Simulation summary

## cubic perovskite CsHgF<sub>3</sub> (Pm-3m, #221), -1.2% biaxial strain in the (111) plane
PBEsol+D3(BJ) results
electron effective mass m*: 0.33 m_e

## Li<sub>4</sub>Te<sub>3</sub>S (P1, #1)
DFT (r2SCAN) results
electron effective mass m*: 0.20 m_e

## Cs2As2TeSSe4 (P1, #1)
DFT (r2SCAN) results
remark: doubtful
electron effective mass m*: 0.68 m_e

## Li<sub>3</sub>VS<sub>2</sub>Se<sub>2</sub> (Cmm2, #35)
DFT (LDA) results
electron effective mass m*: 2.04 m_e

## NaBeP (P-6m2, #187)
DFT (LDA) results
electron effective mass m*: 0.38 m_e

## Na<sub>2</sub>YAgIBr<sub>5</sub> (P1, #1)
hybrid DFT (HSE06) results
electron effective mass m*: 0.42 m_e

## CuAgZnGeS<sub>4</sub> (I-4, #82)
mBJ results
electron effective mass m*: 0.28 m_e

## SrBa<sub>2</sub>PbTeSe<sub>3</sub> (Pm, #6)
DFT (r2SCAN) results
electron effective mass m*: 0.43 m_e